Computed values

[optB86b-vdW on r2SCAN geometries] tungsten monocarbide (P-6m2), solute Sn atoms, Δμi ≤ 0 and vacancy E_f ≥ 0 as the only bounds on the rich limits, no limits from other compounds (remark: the same calculation in r2SCAN missed its lab check; this route is in doubt): equilibrium activation energy of diffusion by C vacancies, from its most stable site (W-rich) = 8.69 eV, equilibrium activation energy of diffusion by C vacancies, from its most stable site (C-rich) = 10.17 eV
[PBEsol on r2SCAN geometries] molybdenum monocarbide (P-6m2), solute Cd atoms, Δμi ≤ 0 and vacancy E_f ≥ 0 as the only bounds on the rich limits, no limits from other compounds (remark: the same calculation in r2SCAN missed its lab check; this route is in doubt): equilibrium activation energy of diffusion by C vacancies, from its most stable site (Mo-rich) = 7.27 eV, equilibrium activation energy of diffusion by C vacancies, from its most stable site (C-rich) = 8.62 eV
[RPBE on r2SCAN geometries] hafnium(IV) carbide (Fm-3m), solute Rh atoms, Δμi ≤ 0 and vacancy E_f ≥ 0 as the only bounds on the rich limits, no limits from other compounds (remark: the same calculation in r2SCAN missed its lab check): equilibrium activation energy of diffusion by C vacancies, from its most stable site (Hf-rich) = 2.73 eV, equilibrium activation energy of diffusion by C vacancies, from its most stable site (C-rich) = 6.09 eV